⅔ H + ⅓ Sb on Si(111) by VASP (HSE06) -> ionisation potential I_p 5.13 eV, electron affinity 3.96 eV
NC grafted onto the Si-polar (111) surface of 3C-SiC strained by −2.3% by our DFT code (r2SCAN) -> ionisation potential I_p 10.2 eV, electron affinity 8.62 eV
fluorine-functionalized (111) Si face of cubic (3C) SiC at a strain of −0.5% by VASP (HSE06) -> ionisation potential I_p 9.16 eV